According to RPBE on rescaled rev-vdW-DF2 geometries, a substitutional Br atom in the topmost atomic layer of the stepped Rh(211) surface (Br relaxes off the site) (remark: the same calculation in rev-vdW-DF2 missed its lab check on pure metals) has a ΔE for host + HBr(g) → host with Br replacing one Rh + ½ H₂(g) + Rh(s) of -1.09 eV and a segregation energy ΔE_seg referenced to a like site 4.5 Å beneath the surface (negative values favour this site) of -4.83 eV.
At the BEEF-vdW on rescaled rev-vdW-DF2 geometries level, one nitrogen atom incorporated on the niobium sublattice of NbSi₂ at 3.3 Å below the silicon-terminated (101̄2) face (N relaxes off the site) (remark: the same calculation in rev-vdW-DF2 missed its lab check on pure metals) shows an energy change on replacing one niobium atom with nitrogen drawn from gaseous NH₃ less 3/2 H₂, the removed atom going to solid niobium of 4.59 eV and a segregation energy ΔE_seg referenced to a like site 4.1 Å beneath the surface (negative values favour this site) of -0.69 eV.
At the r²SCAN+rVV10 on rescaled rev-vdW-DF2 geometries level, W in place of one Si atom 0.3 Å below the Si-terminated C49-TiSi2(021) surface (axes a < c < b) (remark: the same calculation in rev-vdW-DF2 missed its lab check on pure metals; the real surface would probably be partly covered by its own adatoms) shows a W_Si defect formation energy with chemical potentials from solid W and solid Si of 2.72 eV and a segregation energy ΔE_seg referenced to a like site 5.1 Å beneath the surface (negative values favour this site) of -0.01 eV.
At the BEEF-vdW on rescaled rev-vdW-DF2 geometries level, Ag in place of one Si atom 4.5 Å below the Si-terminated IrSi(011) surface (axes b < a < c) (remark: the same calculation in rev-vdW-DF2 missed its lab check on pure metals; a whole plane shifted sideways, so it may depend on the slab's size) shows an Ag_Si defect formation energy with chemical potentials from solid Ag and solid Si of 3.69 eV.
According to RPBE on r²SCAN geometries, Ag_Ti substitutional defect in amorphous Ti₄₇N₃₃O₂₀ (mean over sites) (remark: not checked against measurements; a learned potential made the glass) has an E_sub with μ_Ag and μ_Ti set to the bulk elements of 4.40 eV.
At the rev-vdW-DF2 level, C in place of one Si atom in the top plane of the Co/Si-terminated CoSi2(110) surface (C relaxes off the site) (remark: this method missed its lab check on pure metals) shows an E_sub (C from CH₄(g) − 2 H₂(g), Si to Si(s)) of 3.38 eV and a segregation energy ΔE_seg referenced to a like site 3.8 Å beneath the surface (negative values favour this site) of -0.34 eV.
According to rev-vdW-DF2, As in place of one Rh atom 0.8 Å below the Si-terminated MnP-type RhSi(011) surface (axes b < a < c, As relaxes off the site) (remark: this method missed its lab check on pure metals; metastable, as the impurity lies lower away from the site) has an energy change on replacing one rhodium atom with arsenic drawn from gaseous AsH₃ less 3/2 H₂, the removed atom going to solid rhodium of 0.90 eV.
At the rev-vdW-DF2 level, Ti in place of one W atom 3.1 Å below the W(100) surface (remark: this method missed its lab check on pure metals) shows a Ti_W defect formation energy with chemical potentials from solid Ti and solid W of -0.76 eV and a segregation energy ΔE_seg referenced to a like site 4.6 Å beneath the surface (negative values favour this site) of -0.29 eV.
At the BEEF-vdW on rescaled rev-vdW-DF2 geometries level, a substitutional Cu atom in the topmost atomic layer of the stepped Ru(101̄5) surface (remark: the same calculation in rev-vdW-DF2 missed its lab check on pure metals) shows a Cu_Ru defect formation energy with chemical potentials from solid Cu and solid Ru of -0.34 eV and a segregation energy ΔE_seg referenced to a like site 3.9 Å beneath the surface (negative values favour this site) of -1.14 eV.
According to rev-vdW-DF2, Sn substituting for one Mo atom 2.3 Å beneath the stepped Mo(321) surface (remark: this method missed its lab check on pure metals) has a substitution energy referenced to solid α-Sn and solid Mo of 0.94 eV and a segregation energy ΔE_seg referenced to a like site 4.0 Å beneath the surface (negative values favour this site) of 0.22 eV.
At the BEEF-vdW on rescaled rev-vdW-DF2 geometries level, Br in place of one Si atom 3.0 Å below the Co/Si-terminated CoSi(100) surface (remark: the same calculation in rev-vdW-DF2 missed its lab check on pure metals; the clean slab may be magnetic) shows a ΔE for host + HBr(g) → host with Br replacing one Si + ½ H₂(g) + Si(s) of 5.13 eV.
According to rev-vdW-DF2, Ru substituting for one Co atom 4.0 Å beneath the (0001) surface of ferromagnetic Co (remark: this method missed its lab check on pure metals) has an incorporation energy of Ru in place of Co with respect to crystalline Ru and ferromagnetic crystalline Co of 0.77 eV.
At the BEEF-vdW on rescaled rev-vdW-DF2 geometries level, Cl in place of one Pd atom 3.9 Å below the Pd(100) surface (remark: the same calculation in rev-vdW-DF2 missed its lab check on pure metals) shows a ΔE for host + HCl(g) → host with Cl replacing one Pd + ½ H₂(g) + Pd(s) of 1.99 eV.
According to RPBE on rescaled rev-vdW-DF2 geometries, the CoAl(110) slab with one Cu atom substituted at the Co site 2.1 Å below its Al/Co-terminated surface (remark: the same calculation in rev-vdW-DF2 missed its lab check on pure metals) has an incorporation energy of Cu in place of Co with respect to crystalline Cu and ferromagnetic crystalline Co of 0.57 eV and a segregation energy ΔE_seg referenced to a like site 4.1 Å beneath the surface (negative values favour this site) of -0.38 eV.
At the DFT (r2SCAN) level, Zn_Ti substitutional defect in amorphous Ti₄₂C₁₇N₄₁ (mean over sites) (remark: not checked against measurements; a learned potential made the glass) shows an E_sub with μ_Zn and μ_Ti set to the bulk elements of 3.68 eV.
At the BEEF-vdW on rescaled rev-vdW-DF2 geometries level, O substituting for one Si atom at a depth of 4.5 Å in Mo/Si-terminated tetragonal MoSi₂(110) (remark: the same calculation in rev-vdW-DF2 missed its lab check on pure metals) shows an O_Si defect formation energy with chemical potentials from gas-phase H₂O minus H₂ for O and the elemental solid for Si of 3.81 eV.
According to BEEF-vdW on rescaled rev-vdW-DF2 geometries, a single iodine solute atom on a substitutional site 2.1 Å below the (111) surface of copper (remark: the same calculation in rev-vdW-DF2 missed its lab check on pure metals; metastable, as a structure with a displaced host atom lies over 1 eV lower) has a ΔE for host + HI(g) → host with I replacing one Cu + ½ H₂(g) + Cu(s) of 2.30 eV and a segregation energy ΔE_seg referenced to a like site 4.1 Å beneath the surface (negative values favour this site) of -0.18 eV.
At the r²SCAN+rVV10 on rescaled rev-vdW-DF2 geometries level, a substitutional Ru atom in the topmost atomic layer of the stepped Ir(211) surface (remark: the same calculation in rev-vdW-DF2 missed its lab check on pure metals) shows a Ru_Ir defect formation energy with chemical potentials from solid Ru and solid Ir of 0.13 eV and a segregation energy ΔE_seg referenced to a like site 4.6 Å beneath the surface (negative values favour this site) of 0.32 eV.
At the r²SCAN+rVV10 on rescaled rev-vdW-DF2 geometries level, a single indium solute atom on a substitutional site 4.6 Å below the (111) surface of platinum (remark: the same calculation in rev-vdW-DF2 missed its lab check on pure metals) shows an energy change on replacing one platinum atom with indium drawn from gaseous InH₃ less 3/2 H₂, the removed atom going to solid platinum of -3.72 eV.
At the RPBE on rescaled rev-vdW-DF2 geometries level, a single silicon solute atom on a substitutional site 4.5 Å below the (0001) surface of titanium (remark: the same calculation in rev-vdW-DF2 missed its lab check on pure metals; magnetic, but relaxed without spin) shows a Si_Ti defect formation energy with chemical potentials from solid Si and solid Ti of -1.54 eV.
According to BEEF-vdW on rescaled rev-vdW-DF2 geometries, B in place of one N atom in the top plane of the N-terminated ε-TaN(10-11) surface (remark: the same calculation in rev-vdW-DF2 missed its lab check on pure metals) has a substitution energy (B taken from gaseous BH3 minus 3/2 H2, N returned to gaseous NH3 minus 3/2 H2) of 1.76 eV and a segregation energy ΔE_seg referenced to a like site 4.8 Å beneath the surface (negative values favour this site) of 0.94 eV.
At the r²SCAN+rVV10 on rescaled rev-vdW-DF2 geometries level, a single Br_Si defect 3.1 Å beneath the Si-terminated PtSi(011) surface (axes b < a < c) (remark: the same calculation in rev-vdW-DF2 missed its lab check on pure metals) shows a ΔE for host + HBr(g) → host with Br replacing one Si + ½ H₂(g) + Si(s) of 3.65 eV and a segregation energy ΔE_seg referenced to a like site 5.1 Å beneath the surface (negative values favour this site) of 0.18 eV.
According to r²SCAN+rVV10 on rescaled rev-vdW-DF2 geometries, Nb(110) with one top-layer Nb atom replaced by P (remark: the same calculation in rev-vdW-DF2 missed its lab check on pure metals) has an energy change on replacing one niobium atom with phosphorus drawn from gaseous PH₃ less 3/2 H₂, the removed atom going to solid niobium of -2.25 eV and a segregation energy ΔE_seg referenced to a like site 4.6 Å beneath the surface (negative values favour this site) of -0.71 eV.
At the RPBE on rescaled rev-vdW-DF2 geometries level, P in place of one Si atom in the top plane of the Si-terminated Mo3Si(110) surface (remark: the same calculation in rev-vdW-DF2 missed its lab check on pure metals) shows an energy change on replacing one silicon atom with phosphorus drawn from gaseous PH₃ less 3/2 H₂, the removed atom going to solid silicon of -0.70 eV and a segregation energy ΔE_seg referenced to a like site 3.2 Å beneath the surface (negative values favour this site) of -1.44 eV.
According to RPBE on r²SCAN geometries, Ru on Hf's site in amorphous Hf41Si11N48 (mean over sites) (remark: not checked against measurements; a learned potential made the glass) has an E_sub with μ_Ru and μ_Hf set to the bulk elements of 3.28 eV.
At the r²SCAN+rVV10 on rescaled rev-vdW-DF2 geometries level, Ru occupying a single Si vacancy 3.1 Å below the δ-Ni₂Si(100) surface with Ni termination (axes b < a < c) (remark: the same calculation in rev-vdW-DF2 missed its lab check on pure metals; the clean slab may be magnetic; a whole plane shifted sideways, so it may depend on the slab's size) shows a Ru_Si defect formation energy with chemical potentials from solid Ru and solid Si of 3.29 eV.
At the BEEF-vdW on rescaled rev-vdW-DF2 geometries level, ruthenium incorporated at one Si lattice site 4.4 Å beneath the Si-terminated (112) surface of WSi₂ (tetragonal) (Ru relaxes off the site) (remark: the same calculation in rev-vdW-DF2 missed its lab check on pure metals) shows a Ru_Si defect formation energy with chemical potentials from solid Ru and solid Si of 2.39 eV.
According to rev-vdW-DF2, substitutional Ir at a top-layer Si site of Ni/Si-terminated NiSi(111) (axes b < a < c, Ir relaxes off the site) (remark: this method missed its lab check on pure metals; a host atom moved far off its site) has an Ir_Si defect formation energy with chemical potentials from solid Ir and solid Si of 1.24 eV and a segregation energy ΔE_seg referenced to a like site 4.9 Å beneath the surface (negative values favour this site) of -0.86 eV.
At the RPBE on rescaled rev-vdW-DF2 geometries level, Br in place of one N atom 2.1 Å below the TiN(100) surface (remark: the same calculation in rev-vdW-DF2 missed its lab check on pure metals; run without spin, though it may be magnetic) shows a substitution energy (Br taken from gaseous HBr minus ½ H2, N returned to gaseous NH3 minus 3/2 H2) of 6.85 eV and a segregation energy ΔE_seg referenced to a like site 4.3 Å beneath the surface (negative values favour this site) of 0.51 eV.
According to rev-vdW-DF2, Ni substituting for one Ti atom at a depth of 1.3 Å in Al-terminated γ-TiAl(110) (indices of the four-atom cell) (remark: this method missed its lab check on pure metals) has an E_sub (Ni replacing Ti, vs. solid Ti and FM solid Ni) of 0.16 eV and a segregation energy ΔE_seg referenced to a like site 4.2 Å beneath the surface (negative values favour this site) of -0.09 eV.
At the r²SCAN+rVV10 on rescaled rev-vdW-DF2 geometries level, substitutional F (Ru site, 4.2 Å deep) in Ru/Si-terminated RuSi(110) (CsCl prototype) (F relaxes off the site) (remark: the same calculation in rev-vdW-DF2 missed its lab check on pure metals) shows a ΔE for host + HF(g) → host with F replacing one Ru + ½ H₂(g) + Ru(s) of 4.40 eV.
According to rev-vdW-DF2, the Al/Ru-terminated (110) face of RuAl with one silicon atom substituted at a top-layer aluminum site (remark: this method missed its lab check on pure metals) has a Si_Al defect formation energy with chemical potentials from solid Si and solid Al of -0.40 eV and a segregation energy ΔE_seg referenced to a like site 4.2 Å beneath the surface (negative values favour this site) of -0.04 eV.